DFT results

When Ge substituting for Al in CuAlSTe (I212121) (1 in 8) is calculated with r2SCAN+D3(BJ), the substitution energy is 2.3 eV.

We ran r2SCAN+D3(BJ)-ATM on a Mo-for-Ta substitution (site 1 of 3) in Nb2Ta3TiC3 (P3m1) (1 in every 12 substituted) and found that its substitution energy is 0.7 eV.